Simulation summary

[r²SCAN+rVV10] surface-fluorinated monoclinic ZrO₂(1̄11) (F coverage: 18.0 atoms/nm²), top Zr atom (originally bonded to 6 F; already out on the surface, 6.4 Å from its lattice site) carrying 3 acnac (the surface has 3 F fewer; acnac = 4-iminopent-2-en-2-olate), on a reconstructed surface, cell area 1.33 nm² (remark: crowded by its periodic images; includes a rearrangement of the surface; the surface has many rebuilt forms, and lower ones may exist; the surface is metastable, as it has a lower form): Bader charge of the Zr atom = 2.70 e, total Bader charge of the ligands = -1.65 e, outward displacement of the Zr atom = 0.05 Å, length of the Zr atom's shortest bond to the surface = 2.19 Å, number of the Zr atom's remaining bonds to the surface = 2